PBEsol predicts that N₈SiTi₅ (F4̄3m, no. 216) ((001) in-plane biaxial strain of +1%) has a hole mass (harmonic mean over directions) of 0.566 m_e.
PBE predicts that C₅Si₄Sn (R3m, no. 160) has a hole mass (harmonic mean over directions) of 0.612 m_e.